Simulation summary

According to PBEsol, Cr1 Mo1 Si2 (No. 4) has a volume of 13.1 Å³/atom. According to PW91, Cd1 Mg1 S5 Zn3 (No. 160) has a volume of 22.2 Å³/atom. At the PBEsol level, Ge1 N8 Si5 (No. 6) (uniaxial [010] strain of -1%) shows a calculated band gap of 3.82 eV. According to LDA, Ge2 S5 Sb1 Sc1 (No. 156) has a lowest optical phonon at the zone centre (negative if imaginary) of 39.77 cm⁻¹. At the PBEsol level, W7Mo (P-4m2) (+1% uniaxial strain along [110]) shows an energy relative to the unstrained cell of 1.569 meV/atom and a uniaxial stress, positive in tension of 3.091 GPa. According to RPBE, Ag2 Au2 Na1 P4 (No. 164) has a density of states within about 0.2 eV of the Fermi level of 0.399 states/eV per atom. At the PBEsol level, a sheet of WMoS4 (-0.75% biaxial strain in its plane) shows an electron affinity of 4.00 eV. According to r2SCAN, As1 In5 P4 (No. 82) has a lowest optical phonon at the zone centre (negative if imaginary) of 71.08 cm⁻¹. According to optB88-vdW, Nb2O5 (P21/m) (-2.4% uniaxial strain along [100]) has a hole mass (harmonic mean over directions) of 2.944 m_e. At the PBE level, Al2 N3 Sc1 (No. 8) shows a mean distance from the Sc site to its 4 nearest neighbours of 2.061 Å. At the PBEsol level, Al1 As1 Ga1 Sb1 (No. 25) shows a lowest optical phonon at the zone centre (negative if imaginary) of 62.62 cm⁻¹. According to SevenNet-0 (machine-learned potential), BaCdF4 (R-3m) has a lowest optical phonon at the zone centre (negative if imaginary) of 38.22 cm⁻¹.